First-principles data

## 4H-SnS2, uniaxial strain ∥ [11-20]: +1%
LDA results
strong-absorption edge at α = 10 × 10⁴ cm⁻¹: 2.391 eV
power reflection coefficient at 589 nm: 29.98 %
n at 589 nm: 3.380
extinction coefficient at 589 nm: 0.353
n at 193 nm: 2.302
extinction coefficient at 193 nm: 2.570
expt.: unstrained SnS2 (P-3m1): refractive index = 2.16 (at 589 nm, least principal value)

## Ni4AuIn (C2/m), at a pressure of 5 GPa
WC results
calculated electronic band gap: 0.00 eV

## Li5AgCu (Imm2)
MACE-MPA-0 (machine-learned potential) results
heat of formation: -0.07 eV per atom

## IrAuF6 (R-3)
LDA results
remark: doubtful
average volume per atom: 12.1 Å^3/atom

## MgGeP2 (P-4m2)
PET-OMat-S (machine-learned potential) results
total energy with respect to the I-42d-ordered phase: 57.77 meV per atom

## Rb2PdF3I (Amm2)
HSE06 results
average volume per atom: 24.6 Å^3/atom

## In2ZrSe3 (P21/m), under biaxial strain of +2.4% in the (010) plane, other dimensions fixed
HSE06 results
calculated Eg^dir: 0.585 eV

## CdHgZn2S4 (I-42m), +2% uniaxial strain along [001]
PBEsol results
E_strained − E_unstrained: 1.116 meV per atom
uniaxial stress (tension positive): 0.869 GPa

## HfVS3Te (P3m1)
r²SCAN results
net magnetic moment μ: 0.21 Bohr magnetons per atom

## Ti4AuAl3 (P4/mmm), using the Ti4AuIn3 cell parameters
PBEsol results
calculated electronic band gap: 0.00 eV

## Ga4BP5 (R3m)
HSE06 results
calculated electronic band gap: 1.42 eV

## CrVO4-type GaPO4 (Cmcm), on the lattice of AlPO4
r²SCAN results
compression modulus: 173 GPa

## BaLaFeSnO6 (Pc), ferromagnetic
r²SCAN results
average volume per atom: 13.2 Å^3/atom

## MoPt3 (P63/mmc)
HSE06 results
average volume per atom: 15.0 Å^3/atom

## Ba5V5O14 (P-3m1), at a pressure of 8 GPa
r²SCAN results
DOS within ~0.4 eV of EF: 0.263 states/eV per atom
degree of spin polarisation around EF: 94.73 %
largest atomic spin magnetic moment: 1.943 μ_B

## Ba4Zn6TlSiSn8 (I-42m)
PBEsol results
remark: doubtful
DOS within ~0.4 eV of EF: 0.279 states/eV per atom

## Pt2Cu3Ga2 (R3m), uniaxial strain ∥ [0001]: -1.5%
PBEsol results
average volume per atom: 13.6 Å^3/atom

## Sr2Au3Ag4 (Fmmm)
PBEsol results
mass density: 10.55 g/cm³
mean nearest-neighbour (NN) spacing: 2.848 angstrom
a-axis lattice constant: 5.497 angstrom
lattice parameter b: 9.629 angstrom
unit cell dimension c: 14.24 angstrom
average nearest-neighbor distance at the 8-coordinate Au site: 2.844 angstrom

## AuInGeSe2S2 (C2)
HSE06 results
calculated electronic band gap: 1.79 eV

## ordered Sn0.375Ge0.625Te (Cm)
r2SCAN-L results
remark: doubtful: it includes the strain energy of another functional's geometry
heat of formation: -0.10 eV per atom

## PbLaFeSnO6 (Pc)
vdW-DF-cx results
remark: not the ground state
calculated electronic band gap: 0.51 eV

## Ti2Pt2InSb (I-42d), -1.2% (001) biaxial strain
PBEsol results
calculated Eg^dir: 0.705 eV

## K4WO5 (I4), under biaxial strain of +2% in the (110) plane, other dimensions fixed
LDA results
average electron effective mass: 0.65 m0

## PbCuSeF (P4/nmm)
PBEsol results
heat of formation: -1.03 eV per atom